First-principles data

DFT-PBEsol predicts that AuCsI4O12 (space group C2) has a density ρ of 5.58 g/cm^3. DFT-r2SCAN gives La2OsRhGe2 (space group P-4m2) a density ρ of 8.97 g/cm^3, a ΔE vs. competing phases of 56 meV atom⁻¹, a cohesive energy Ec of 5.63 eV/atom and a density of states at the Fermi energy of 0.53 per eV per atom. DFT-r2SCAN gives AuSiTh (space group P-6m2) a density ρ of 11.36 g/cm^3, a ΔE vs. competing phases of -27 meV atom⁻¹, a cohesive energy Ec of 5.53 eV/atom and a density of states at the Fermi energy of 0.76 per eV per atom. DFT-PBEsol gives GeTeTh (space group I4/mmm) a density ρ of 9.11 g/cm^3 and a density of states at the Fermi energy of 0.20 per eV per atom. In experiments on GeTeTh (tetragonal), the density is 8.97 g/cm³ (powder, X-ray density). DFT-r2SCAN gives Cu2P2PbSc (space group P-3m1) a density ρ of 6.88 g/cm^3, a ΔE vs. competing phases of 49 meV atom⁻¹, a cohesive energy Ec of 4.16 eV/atom and a density of states at the Fermi energy of 0.28 per eV per atom. r2SCAN+rVV10 predicts that GeNaPd (space group P4/nmm) has a density ρ of 5.49 g/cm^3, a cohesive energy Ec of 3.58 eV/atom and a density of states at the Fermi energy of 0.319 per eV per atom. DFT-PBE predicts that LaPt4In (space group F-43m) has a density ρ of 14.76 g/cm^3, a ΔE vs. competing phases of -31 meV atom⁻¹, a cohesive energy Ec of 5.61 eV/atom and a density of states at the Fermi energy of 0.52 per eV per atom. r2SCAN+rVV10 gives CaCd2Sb2 (space group P-3m1) a density ρ of 5.94 g/cm^3, a ΔE vs. competing phases of -56 meV atom⁻¹ and a cohesive energy Ec of 2.67 eV/atom.